DFT results

According to rev-vdW-DF2, the band of the Si-Si stretch of SiH3 bonded to Si (mixed with the Si-Si stretch of SiH2 bonded to two Si; motion of the slab's own bonds; one mode per cell) at the reacting site after the step Si2H6(g) → Si2H5* + H* (at an adatom and the nearest rest atom (bare Si and bare Si)) on clean Si(111)-2×2 with adatoms (slab model with a cell area of 1.5 nm²) (remark: the product may have lower forms) has a bond length averaged over the stretching bonds of 2.353 angstrom.
According to ωB97M-V//ωB97X-D3(BJ), gaseous Mo(OH)2 (name: dihydroxomolybdenum) has a Mo 5s character of the excess-electron orbital in the relaxed anion of 71 %, a Mo 4d character of the excess-electron orbital in the relaxed anion of 22 %, a fraction of the relaxed anion's excess-electron orbital outside the occupied free-atom shells of 4 % and an RMS orbital radius of the additional electron in the relaxed negative ion of 2.4 angstrom.
At the ωB97M-V//ωB97X-D3(BJ) level, the gas-phase dissociation Si(O)Me2⁺ → Si(O)Me + CH3⁺ (remark: not checked against measurements) shows an energy of dissociation at 0 K of 4.02 eV.
According to scalar-relativistic r²SCAN, an isolated neutral Cu–Kr atom pair (minimum-energy electronic state among those found) has a highest occupied molecular orbital (HOMO) energy at r = 0.25 Å of -2.05 eV, a highest occupied molecular orbital (HOMO) energy at r = 0.3 Å of -2.79 eV, a highest occupied molecular orbital (HOMO) energy at r = 0.35 Å of -3.54 eV, a highest occupied molecular orbital (HOMO) energy at r = 0.4 Å of -4.65 eV, a highest occupied molecular orbital (HOMO) energy at r = 0.45 Å of -4.95 eV and a highest occupied molecular orbital (HOMO) energy at r = 0.5 Å of -3.46 eV.
At the ωB97X-D3(BJ) level, gaseous ClO (name: chlorine monoxide) shows a Hirshfeld charge of the oxygen atom of -0.14 e, a Hirshfeld charge of the chlorine atom of 0.14 e, an integrated spin density on the O atom (Hirshfeld partitioning) of 0.68 and an integrated spin density on the Cl atom (Hirshfeld partitioning) of 0.32.
According to HSE06 (relaxed in HSE06), substitutional N at the O site in amorphous InGaZnO<sub>4</sub> quenched at 270 K/ps (O site with Ga–O = 1.89 Å and Zn–O = 2.04, 2.04, 2.10 Å before defect formation) (remark: a learned potential made the glass; not checked against measurements, and a related check on crystals missed; one site in one model; may include the glass's own relaxation) has an effective correlation energy U of -0.44 eV.
According to ωB97M-V/SMD//B3LYP-D4, the first transition state in the aqueous oxidation of the Ga-As bond of GaCl2(H2O)-AsH2 (a cluster model of GaAs) by Br2 (3 further explicit waters, etchant at 1 mol/L, multistep oxidation; at this point: As-Br forms and Br-Br breaks) has a Ga-As Wiberg bond order (bond to the leaving group) of 0.96, a central Ga atomic charge (IAO) of 0.75 e and an IAO partial charge of the leaving arsenic atom of -0.11 e.
According to r²SCAN+rVV10, a ferroelectric Pca2_1 Hf<sub>0.5</sub>Zr<sub>0.5</sub>O<sub>2</sub>(001) film sandwiched between O-terminated RuO<sub>2</sub>(100) electrodes under short-circuit conditions (4 cation planes thick, ordered alloy, rutile RuO2 strained to fit the film, abrupt single-domain model, polarization counted from cubic fluorite, polarity named as it started, planes counted from the interface that the polarization points away from) (remark: not checked against measurements; the film distorted out of its phase) has a layer-projected DOS at the Fermi energy, cation layer 1 of 0.049 per eV per cation, a layer-projected DOS at the Fermi energy, cation layer 2 of 0.0028 per eV per cation, a layer-projected DOS at the Fermi energy, cation layer 3 of 0.0032 per eV per cation and a layer-projected DOS at the Fermi energy, cation layer 4 of 0.058 per eV per cation.
According to B3LYP-D4/C-PCM, the fifth transition state in the aqueous cleavage of the Si-N bond of Si(NH2)2(OH)-NHSiH3 (a cluster model of silicon nitride) by water (helped by H3PO4) (3 further explicit waters, etchant at 1 mol/L, associative path; at this point: Si-O breaks) has a d(Si–N) for the bond to the leaving group of 1.725 angstrom and an absolute value of the imaginary frequency of 44 cm^-1.
At the scalar-relativistic r²SCAN level, an isolated neutral He–Be atom pair (classical trajectories on the repulsive branch of the lowest potential curve found, Be impinging on stationary He, laboratory impact energy) (remark: not checked against measurements) shows a nuclear stopping power per unit atomic number density at 325 eV of 75.4 eV Å², a nuclear stopping power per unit atomic number density at 975 eV of 77.6 eV Å² and a nuclear stopping power per unit atomic number density at 3252 eV of 58.4 eV Å².
At the HSE06 ΔSCF on r²SCAN geometries level, the point defect Zr<sub>Ge</sub> in rutile germanium oxide (P4<sub>2</sub>/mnm) (charge 0, atom: Ge with 6 O at 1.86 to 1.92 Å, 2.9 Å from the defect) (remark: such values missed their lab check) shows a Ge 2p XPS chemical shift relative to the defect-free host of -0.08 eV.
According to LAK on r²SCAN geometries, a Ga atom (bonded to 5 O; 3.99 Å from the defect) at an O vacancy holding one H (charge +1; as H on metal; the missing O was bonded to 3 Ga; nearest metals Ga at 2.0 Å, Ga at 2.2 Å, Ga at 2.7 Å, Ga at 3.0 Å and Ga at 3.3 Å) in amorphous In-Ga-O with In:Ga = 1:5 (remark: such values missed their lab check; a learned potential made the glass; includes a lasting rearrangement of the glass) has a ⁷¹Ga quadrupole coupling constant (C_Q) of 26.9 MHz.
According to DLPNO-CCSD(T)/CBS//B3LYP-D4 plus ωB97M-V/SMD solvation with no outer waters and a literature proton hydration energy, the deprotonation of aqueous [Ga(NH<sub>3</sub>)<sub>3</sub>(H<sub>2</sub>O)<sub>3</sub>]³⁺ to give [Ga(NH<sub>3</sub>)<sub>3</sub>(OH)(H<sub>2</sub>O)<sub>2</sub>]²⁺ and H⁺ (remark: the same calculation in ωB97M-V/SMD missed its lab check; the method's mean absolute error on like measurements is 4.4 log units) has a pK_a at 25 °C of -1.0.
At the rev-vdW-DF2 level, the decomposition of adsorbed Al(acac)Cl<sub>2</sub> to adsorbed Al(acac)Cl plus one Cl adatom on the Al/Ni termination of NiAl(110) (acac: acetylacetonate) (remark: this method puts whole depositions too far uphill) shows a reaction energy relative to isolated adsorbed species, without coadsorbate interactions of -0.10 eV.
At the r²SCAN + Boltzmann transport with a constant relaxation time level, IrBi2 (P21/c) (r2SCAN structure, axes b < a < c) (remark: this method missed its lab check on Hall coefficients for a constant mean free path; without dispersion, so weakly bound layers or chains may lie too far apart; so anisotropic that a polycrystal's value can lie far from the mean) shows a direction-averaged ordinary low-field Hall coefficient R<sub>H</sub> at 295 K (negative for electrons) of 16.9 ×10⁻¹⁰ m³/C.
At the transition-state theory on RPBE with r²SCAN+rVV10's prefactor level, a single bismuth atom on the (110) face of molybdenum (remark: the same calculation in r2SCAN+rVV10 missed its lab check on barriers) shows a site-to-site jump frequency per path along the easiest direction at 25 °C of 28000 s⁻¹, a site-to-site jump frequency per path along the easiest direction at 100 °C of 990000 s⁻¹, a site-to-site jump frequency per path along the easiest direction at 250 °C of 5.7e+07 s⁻¹ and a site-to-site jump frequency per path along the easiest direction at 400 °C of 5.4e+08 s⁻¹.
According to ωB97M-V//ωB97X-D3(BJ), the gas-phase dissociative electron attachment e⁻ + AlCl2(OEt) → AlCl(OEt) + Cl⁻ (remark: not checked against measurements) has a thermochemical reaction threshold ΔE(0 K) of 1.53 eV.
At the ωB97M-V//r²SCAN+rVV10 level, the reaction O-Hf(C5H5)(NMe2)2* + H2O → O-Hf(C5H5)(NMe2)(OH)* + HNMe2 (co-reactant's ligand exchange; following O-H* + HfCp(NMe2)3 → O-Hf(C5H5)(NMe2)2* + HNMe2; the grafted Hf is bonded to two O of the surface) on hydroxylated m-ZrO<sub>2</sub>(-111), OH_br density = 4.5 nm⁻² (br = bridging) (1.33 nm² simulation cell) (remark: not checked against measurements) shows an adsorption energy before reaction, E(adsorbed) − E(separated) of -1.16 eV, a ΔE<sub>rxn</sub> from the separated reactants to the separated products of -0.46 eV, an E(separated products, best site found) − E(separated reactants) of -1.61 eV, a reaction energy from separated reactants to adsorbed products, before desorption of -1.54 eV and a desorption energy of the gaseous product of 1.08 eV.
According to rev-vdW-DF2//r²SCAN+rVV10, the reaction Ru(dmbd)(CO)3 → Ru(dmbd)(CO)3* (between the inhibitors; Ru(dmbd)(CO)3 = tricarbonyl(2,3-dimethylbutadiene)ruthenium) at a full inhibitor layer of ethanol (bound by EtOH → C2H5O* + ½ H2; 5.7 per nm²), less one molecule per cell, on pristine Ru(0001) (1.57 nm² periodic slab model) (remark: not checked against measurements; the inhibitors move aside, over an unknown barrier; the top may be a constrained point on the way into the layer) has an apparent barrier (transition state vs. separated reactants) of 1.45 eV and an activation energy E<sub>a</sub> referenced to the adsorbed state of 1.78 eV.
At the r²SCAN+rVV10 level, the reaction O-HfCl3* + H2O → O-HfCl2(OH)* + HCl (co-reactant's ligand exchange; following O-H* + HfCl4 → O-HfCl3* + HCl; the grafted Hf is bonded to one O and one OH of the surface) on a-HfO<sub>2</sub> with 6.7 OH/nm² (1.19 nm² simulation cell) (remark: one patch of a glass that a learned potential made) shows a bond distance of the new Hf-O bond in the product state of 1.91 angstrom.
At the CCSD(T)//ωB97X-D3(BJ) level, the gas-phase dissociative electron attachment e⁻ + AlH3(NCMe) → AlH3⁻ + MeCN (NCMe: acetonitrile) (remark: not checked against measurements) shows a thermochemical reaction threshold ΔE(0 K) of 0.49 eV.
According to r²SCAN-D4//PBE0-D3(BJ), the gas-phase reaction ZrMe4 + H2O → ZrMe3(OH) + CH4 (remark: not checked against measurements; the reactants first form a complex; the barrier from the reactants' complex may be much higher) has an enthalpy of activation, ΔH‡, at T = 298 K for a single step, with separated reactants as the zero of enthalpy of -24.5 kJ/mol.
According to DFT (LDA), silicon-doped HfO<sub>2</sub> in the polar Pca2_1 phase, Si on 6.25% of cation sites (biaxially strained (-1%) (001) film, single Hf<sub>30</sub>Si<sub>2</sub>O<sub>64</sub> SQS, coherent polarization reversal by exchange of the polar and nonpolar spacer layers) (remark: the same calculation in r2SCAN+rVV10 missed its lab check; real films switch at far lower fields) has an intrinsic coercive field from max. dE/dP along the path, forward switching of 10.7 MV/cm and a backward intrinsic coercive field (maximum-slope estimate from the switching path) of 11.1 MV/cm.
According to DFT-HSE06, O on C's site in 3C-SiC (F-43m) (3C polytype, charge +1, spin 1/2, about Td symmetry, nucleus: O with 4 Si at 1.99 to 2.02 Å, part of the defect, 1.99 Å from the atom with the most spin) (remark: the cell is far too small for this state) has a principal component of A(¹⁷O) with the smallest absolute value of -117 MHz, a ¹⁷O A-tensor eigenvalue of intermediate magnitude of -117 MHz, a ¹⁷O HFC principal value A<sub>ii</sub> (greatest in magnitude) of -117 MHz and an A<sub>iso</sub>^core(¹⁷O) of -3.27 MHz.